Computed values

diamond cubic Si [Fd-3m], B on Si's site next to interstitial Si, charge 0, spin 1/2, about Cs symmetry, nucleus: Si with 4 Si at 2.32 to 2.35 Å, 6.67 Å from the atom with the most spin by hybrid DFT (HSE06) (remark: this charge is never the stable one; the isotropic part lacks core polarization) -> principal ²⁹Si hyperfine value (smallest in size) -14.5 MHz, principal ²⁹Si hyperfine value (middle in size) -15.5 MHz, principal ²⁹Si hyperfine value (largest in size) -20.7 MHz